Computed values

| Compound | System | Method | Remark | Work function of the adsorbate-covered surface [eV] |
|---|---|---|---|---|
| clean NiSi(010) (Pnma setting, b the shortest axis) | reacted SiH3 (split into SiH2 (on Ni and Si) and H (on Si)), adsorbed at an areal density of 0.89/nm² | r2SCAN on r2SCAN+rVV10 geometries | the thin slab distorts; the surface is metastable, as it has a lower form; other products may be lower | 4.76 |
| bare (111)-oriented rhodium surface | reacted SOCl2 (split into OS (on Rh) and 2 × Cl (on Rh)), adsorbed at an areal density of 1.01/nm² | r2SCAN on r2SCAN+rVV10 geometries | other products may be lower | 5.59 |
| Ir(111)-(2×2)-O (θ = 1/4, fcc sites) | reacted CH2 (split into CH (on Ir and O) and H (on Ir)), adsorbed at an areal density of 0.98/nm² | r2SCAN on r2SCAN+rVV10 geometries | other products may be lower | 5.52 |
| bare (0001)-oriented ruthenium surface | adsorbed product of the step MoF6 → MoF5* + F*, adsorbed at an areal density of 0.99/nm² | r2SCAN on r2SCAN+rVV10 geometries | the product may have lower forms | 5.63 |
| TiSi2(001) (Strukturbericht C54, clean surface) | intact adsorbed pyridine, adsorbed at an areal density of 0.64/nm² | r2SCAN on r2SCAN+rVV10 geometries | the thin slab distorts; the surface is metastable, as it has a lower form | 3.50 |
| Si-terminated bare CoSi2(111) surface (outermost trilayer Si-Co-Si) | intact adsorbed EtSH, adsorbed at an areal density of 0.91/nm² | r2SCAN on r2SCAN+rVV10 geometries | - | 4.33 |
| clean (100)-oriented TiN surface | intact adsorbed butanal, adsorbed at an areal density of 0.86/nm² | r2SCAN on r2SCAN+rVV10 geometries | - | 3.16 |
| bare (110)-oriented tungsten surface | intact adsorbed MoF6, adsorbed at an areal density of 0.88/nm² | r2SCAN on r2SCAN+rVV10 geometries | partly dissociated, with a bond stretched by over 18%; at best metastable, as a reacted form is lower | 5.92 |
| Mo(110)-(2×1) with 0.5 ML of O in threefold hollow sites | intact adsorbed AlMe2(OiPr), adsorbed at an areal density of 0.89/nm² | r2SCAN on r2SCAN+rVV10 geometries | at best metastable, as a reacted form is lower | 4.53 |
| clean (110)-oriented RuAl surface | intact adsorbed N2H4, adsorbed at an areal density of 1.00/nm² | r2SCAN on r2SCAN+rVV10 geometries | - | 3.31 |
| bare (111)-oriented copper surface | intact adsorbed ethylenediamine, adsorbed at an areal density of 1.14/nm² | r2SCAN on r2SCAN+rVV10 geometries | - | 3.03 |
| clean c-TaN(100) with a distorted structure | intact adsorbed acetic acid, adsorbed at an areal density of 0.65/nm² | r2SCAN on r2SCAN+rVV10 geometries | the thin slab distorts; the surface is metastable, as it has a lower form; at best metastable, as a reacted form is lower | 3.11 |
| clean (110)-oriented NiAl surface | intact adsorbed SiMe2(NMe2)2, adsorbed at an areal density of 1.08/nm² | r2SCAN on r2SCAN+rVV10 geometries | - | 2.77 |